First-principles data

cubic Ba2BiTaO6 (No. 225) / DFT (r2SCAN) / harmonic mean of the directional hole effective masses: 0.355 mₑ
orthorhombic Al3BN4 (No. 36) / DFT (r2SCAN) / harmonic mean of the directional hole effective masses: 0.681 mₑ
orthorhombic ordered AlP0.5As0.5 (No. 31) / r²SCAN+D3(BJ)-ATM (remark: doubtful) / harmonic mean of the directional hole effective masses: 0.457 mₑ
orthorhombic Ba3ZrTi2O9 (No. 65), -1.6% uniaxial strain along [100] / PW91 (remark: doubtful) / harmonic mean of the directional hole effective masses: 1.242 mₑ